Calculated properties

SrGaGe (#194); rev-vdW-DF2; D_calc: 5.11 g/cm^3; ΔE vs. competing phases: -17 meV/atom; density of states at the Fermi level: 0.33 per eV per atom
W₃Sb₂O₁₂ (#14); HSE06; calculated VBM–CBM gap: 4.17 eV
Mg₂SbN₃ (#12), temperature: 600, bands: hse06, carriers: holes, doping: 19; perturbation theory (r2SCAN); electronic dielectric constant supplied to AMSET: 5.7
chalcopyrite BeSiAs2 (I-42d), temperature: 300, mass of: As, mass: 209.0; Boltzmann equation in r2SCAN, with As's mass set to 209; share of κ_lat due to interband phonon tunnelling at 300 K (r2SCAN, Boltzmann equation, mass substitution on one element): 0.30 %; relative weight of four-phonon processes in the scattering of heat-conducting phonons at 300 K after changing the mass of one atomic species (r2SCAN Boltzmann transport): 23.6 %; mean free path Λ_50 at which the normalized cumulative κ_lat reaches 0.5 (r²SCAN BTE, one element's mass modified, T = 300 K): 375.2 nm; lattice thermal conductivity along the a axis at 300 K from the Boltzmann transport equation in r2SCAN with the atomic mass of one element changed: 106.49 W m⁻¹ K⁻¹; κ_l,b (300 K, BTE, r2SCAN, mass substitution on one element): 106.49 W m⁻¹ K⁻¹; c-axis lattice thermal conductivity at 300 K from the Boltzmann transport equation in r2SCAN with the atomic mass of one element altered: 105.98 W m⁻¹ K⁻¹
In₂GeSe (#122), temperature: 300; Boltzmann equation in the hybrid HSE06; average κ_L at 300 K (HSE06, BTE): 5.80 W m⁻¹ K⁻¹; κ_L along the lowest-κ direction at 300 K (HSE06, BTE): 5.61 W m⁻¹ K⁻¹; κ_ph anisotropy ratio (max/min, 300 K, HSE06-BTE): 1.05; average phonon linewidth-to-frequency ratio at 300 K from the Boltzmann transport equation with HSE06: 1.45 %; fractional contribution of the wave-like channel to κ_ph at T = 300 K (BTE, HSE06 force constants): 1.87 %
Nb₃N₂ (#167), temperature: 300, mass of: N, mass: 42.0; Boltzmann equation in r2SCAN, with N's mass set to 42 (remark: without scattering by electrons; metallic, and in good metals electrons carry most of the heat; the lattice part leaves out scattering by electrons, so may be too high); κ_l,avg (300 K, BTE, r2SCAN, mass of one element modified): 29.93 W m⁻¹ K⁻¹; lattice thermal conductivity along the most conductive direction at 300 K (BTE, r2SCAN, atomic mass of one element changed): 30.24 W m⁻¹ K⁻¹; minimum over directions of the lattice thermal conductivity κ_l at 300 K from r2SCAN Boltzmann transport with mass substitution on one element: 29.77 W m⁻¹ K⁻¹; ratio of maximum to minimum directional lattice thermal conductivity at 300 K from the Boltzmann transport equation with r2SCAN and an altered atomic mass for one element: 1.02; isotopically pure average lattice thermal conductivity at 300 K (r2SCAN, BTE, one element's mass changed): 29.95 W m⁻¹ K⁻¹; lattice thermal conductivity along the a axis at 300 K from the Boltzmann transport equation in r2SCAN with the atomic mass of one element changed: 29.77 W m⁻¹ K⁻¹
Tb₂Fe₃Al (#4); r²SCAN (remark: 4f levels left out); calculated VBM–CBM gap: 0.00 eV
Ca₂ZnAsN (#11); HSE06; calculated VBM–CBM gap: 1.45 eV
LiTaTeO₆ (#163); r²SCAN; D_calc: 7.23 g/cm^3; ΔE vs. competing phases: -15 meV/atom; cohesive energy E_c: 5.27 eV/atom
SmCuSb₂(201) slab (#129); r²SCAN; surface energy γ: 0.87 J/m^2
BiScTe₃ (#160); r2SCAN with the gap of HSE06, with independent particles; largest principal refractive index in the long-wavelength limit: 3.85; single-oscillator energy E_0: 2.8 eV
Mg₃CdTe₄ (#215), temperature: 300; Boltzmann equation in the hybrid HSE06; average κ_L at 300 K (HSE06, BTE): 7.74 W m⁻¹ K⁻¹; κ_L along the lowest-κ direction at 300 K (HSE06, BTE): 7.74 W m⁻¹ K⁻¹; κ_ph anisotropy ratio (max/min, 300 K, HSE06-BTE): 1.00; average phonon linewidth-to-frequency ratio at 300 K from the Boltzmann transport equation with HSE06: 0.97 %; fractional contribution of the wave-like channel to κ_ph at T = 300 K (BTE, HSE06 force constants): 1.22 %
DyAuTl₂ (#139); isotropic Eliashberg theory in r2SCAN; superconducting transition temperature from isotropic Eliashberg theory: 1.6 K
spinel zinc gallium oxide; TASK; calculated TASK band gap indirectness (E_dir − E_g): 0.17 eV
Y2MgS3 (P-3m1), (10-13) surface; r²SCAN; work function: 2.67 eV
Co3O2(BO3) (Pbam), gap: own, wavelength: 432, thickness: 500; r2SCAN+U with independent particles and r2SCAN+U's gap; spread in the absorption edge across light polarizations: 0.15 eV; α at λ = 432 nm: 26.09 per μm; photovoltaic efficiency limit for an absorber thickness of 500 nm: 17.3 %; high-frequency dielectric constant ε_∞ in the independent-particle approximation: 5.38
Sc₅O (#15); r2SCAN, from the optical spectrum; ħω_p (Drude): 1.40 eV
Zn₄InGaO₇ (#194); HSE06; calculated lowest direct bandgap: 2.79 eV; bandgap calculated with spin–orbit coupling (SOC): 2.78 eV; vs expt.: Zn4InGaO7 (amorphous): optical gap = 2.85 eV (298 K, nominal target composition, film Zn content differs, Tauc plot)
Sc₄Pt₃Al₁₆ (#123); r²SCAN; D_calc: 4.99 g/cm^3; ΔE vs. competing phases: 68 meV/atom; cohesive energy E_c: 4.60 eV/atom; density of states at the Fermi level: 0.20 per eV per atom
Ag₃Pb₂Cl₇ (#8); r2SCAN+rVV10; incompressibility: 43 GPa
Ti₂W₂C₃ (#12); Eliashberg theory (on r2SCAN's linear response, with PBEsol's spin-orbit correction); product λ⟨ω²⟩ of EPC constant and mean square phonon frequency in r2SCAN, with any SOC correction: 769 meV²; logarithmic average phonon frequency ω_log in r2SCAN, including any spin-orbit correction: 27.2 meV
Sm₄Ag₃Zn (#123); r²SCAN; incompressibility: 65 GPa
Sr₁₄Nb₆O₂₉ (#1); r2SCAN+rVV10; volume per atom: 14.6 Å³ per atom
Mg₂NbN₃ (#15); G₀W₀@r2SCAN; onset energy of fast electron-initiated impact ionization (G0W0): 7.14 eV; calculated G₀W₀ bandgap E_g entering the impact ionisation rates: 2.65 eV; onset of fast hole impact ionization (II) in one-shot GW: 5.0 eV; hot-electron lifetime 15 eV above the conduction band edge (G0W0): 0.80 fs
MgAlCrO4 (Imma), temperature: 300, mass of: Mg, mass: 58.9; Boltzmann equation in r2SCAN, with Mg's mass set to 58.9 (remark: without scattering by spins); κ_l,avg (300 K, BTE, r2SCAN, mass of one element modified): 37.84 W m⁻¹ K⁻¹; lattice thermal conductivity along the most conductive direction at 300 K (BTE, r2SCAN, atomic mass of one element changed): 39.65 W m⁻¹ K⁻¹; minimum over directions of the lattice thermal conductivity κ_l at 300 K from r2SCAN Boltzmann transport with mass substitution on one element: 34.56 W m⁻¹ K⁻¹; ratio of maximum to minimum directional lattice thermal conductivity at 300 K from the Boltzmann transport equation with r2SCAN and an altered atomic mass for one element: 1.15; isotopically pure average lattice thermal conductivity at 300 K (r2SCAN, BTE, one element's mass changed): 39.19 W m⁻¹ K⁻¹; lattice thermal conductivity along the a axis at 300 K from the Boltzmann transport equation in r2SCAN with the atomic mass of one element changed: 34.56 W m⁻¹ K⁻¹
kyanite (Al₂SiO₅); r2SCAN+rVV10; incompressibility: 195 GPa; vs expt.: bulk modulus = 183 GPa (kyanite, powder, 298 K, isothermal, pressure derivative fixed at 4, X-ray compression)
AgInTeSe (#24); AMSET without the carriers' screening of phonons (r2SCAN's bands fitted to HSE06's, with spin-orbit coupling); polar optical phonon (POP) fraction of intrinsic hole scattering at 300 K: 92 %; thermoelectric power factor (PF) anisotropy ratio, best/worst axis, with hole doping optimized for the best axis (AMSET, T = 300 K): 1.0; AMSET best-axis power factor S²σ at optimal hole doping at 300 K: 9.4 μW/(cm K²); AMSET electrical conductivity at 300 K for a hole concentration of 10¹⁹ cm⁻³: 66 S/cm; hole drift mobility μ computed using AMSET at a carrier density of 10¹⁹ cm⁻³ and 300 K: 41 cm²/(V s)
Sc₂Sn₂O₇ (#14); r²SCAN; magnetization M: 0.00 μB/atom
tristrontium aluminate (#15), temperature: 900, bands: hse06, carriers: electrons, doping: 19; AMSET without the carriers' screening of phonons (r2SCAN's bands fitted to HSE06's, with spin-orbit coupling); AMSET-calculated electron mobility μ_e at 900 K: 6 cm²/(V s); AMSET electron mobility along the second-best axis at 900 K: 6 cm²/(V s); ratio of POP to total scattering rate for electrons in the pristine crystal at T = 900 K: 99 %; 1/τ_POP (electrons, pure crystal, 900 K): 702.4 per ps; AMSET-calculated mobility at 900 K for an electron concentration of 10¹⁹ cm⁻³: 5 cm²/(V s); σ (AMSET, n_e = 10¹⁹ cm⁻³, T = 900 K): 9 S/cm
B20 PdAl(201) slab; r²SCAN; work function: 4.77 eV
Li10BaMg2 (Fmmm); isotropic Eliashberg theory in r2SCAN; isotropic Eliashberg T_c (r2SCAN, SOC-corrected where applicable): 0.2 K
ScAgAl₂ (#62); r²SCAN; magnetization M: 0.00 μB/atom